{"compound": "sapphire (Al2O3)", "system": "Sc_Al, charge +1, spin 1/2, about C1 symmetry, nucleus: O with 3 Al at 1.85 to 1.95 Å and 1 Sc at 2.04 Å, 2.49 Å from the atom with the most spin", "method": "PBEsol on HSE06 geometries", "isotropic ¹⁷O hyperfine constant A_iso [MHz]": -4.81, "axial component of the ¹⁷O hyperfine tensor, (A∥ − A_iso)/2 [MHz]": -11.0, "eQV_zz/h at the ¹⁷O nucleus [MHz]": 1.53, "atomic spin population (Voronoi partitioning) [electrons]": 0.067}
{"compound": "single cobalt adatom on Al(111) whose surface layer is a quarter Mo", "method": "transition-state theory on PBEsol", "remark": "not checked against measurements; the adatom is metastable, as it's lower once it enters or rearranges the surface; the adatom is partly embedded, or the surface buckles under it; functionals disagree on its spin; the added element's arrangement is assumed; the prefactor is assumed, and may be tenfold off", "exchange rate per path with a surface atom at 25 °C [s⁻¹]": 1.3e+09, "exchange rate per path with a surface atom at 100 °C [s⁻¹]": 7.2e+09, "exchange rate per path with a surface atom at 250 °C [s⁻¹]": 5e+10, "exchange rate per path with a surface atom at 400 °C [s⁻¹]": 1.5e+11}
{"compound": "bare Cu(111) surface", "system": "C atom (bonded to 2 H and 2 C; one of 2 alike) of intact adsorbed BuPO3H2, coverage 0.67 per nm²", "method": "PBEsol ΔSCF on r²SCAN+rVV10 geometries", "remark": "its lab check passed, but had no case like this", "C 1s BE (vs. E_F, one-point calibration to experiment) [eV]": 284.62}
{"compound": "Na₁ on bare anatase TiO2(101)", "method": "transition-state theory on PBEsol with r²SCAN+rVV10's prefactor", "remark": "the same calculation in r2SCAN+rVV10 missed its lab check on barriers", "single-path hopping rate in the most favorable direction at 25 °C [s⁻¹]": 660, "single-path hopping rate in the most favorable direction at 100 °C [s⁻¹]": 60000, "single-path hopping rate in the most favorable direction at 250 °C [s⁻¹]": 1e+07, "single-path hopping rate in the most favorable direction at 400 °C [s⁻¹]": 1.8e+08}
{"compound": "bilayer of GaSe-type GaInS2 (S-Ga-In-S from the bottom) on GaSe in AbbA CbbC stacking", "system": "sites lettered from the bottom, anions in capitals, strained to a common lattice", "method": "rev-vdW-DF2", "remark": "not checked against measurements; sensitive to the choice of valence shells", "energy difference from the AbbA BaaB stacking [meV per unit cell]": -4.30, "van der Waals gap (distance between facing atomic planes) [angstrom]": 3.089}
{"compound": "amorphous oxide of In and Zn in the atomic ratio 2:1", "system": "O atom (bonded to 3 In and 2 Zn; to 2 In and 2 Zn without the defect; 3.51 Å from the defect) at an O vacancy (charge +2; the missing O was bonded to 3 In and 1 Zn; nearest metals In at 2.3 Å, Zn at 2.4 Å, In at 2.7 Å, In at 2.8 Å and In at 3.0 Å)", "method": "r2SCAN", "remark": "such values missed their lab check; a learned potential made the glass; includes a lasting rearrangement of the glass; the sign means little, as η is near 1", "C_Q(¹⁷O) [MHz]": 2.82, "η_Q": 0.95}
{"compound": "bond cleavage in CH3CH2OH* yielding CH2CH2OH* and H* on the (111) facet of Ir after preadsorption of 1.9 C5H4Et per nm²", "system": "1.61 nm² cell", "method": "optB88-vdW//rev-vdW-DF2", "remark": "not checked against measurements", "ΔE of reaction with adsorbates at infinite separation [eV]": 0.12}
{"compound": "splitting of surface-bound SiHCl3 into adsorbed SiCl3 and one hydrogen adatom on the silicon-terminated (110) face of Mo3Si precovered with 8.9 carbon atoms per square nanometer", "system": "1.35 nm² cell", "method": "RPBE//rev-vdW-DF2", "remark": "the surface itself rearranges; may include a further rebuilding of the surface; it binds differently on the clean surface; the clean surface's value is doubtful", "ΔΔE_TS (covered − clean, each vs. gas phase) [eV]": 0.68}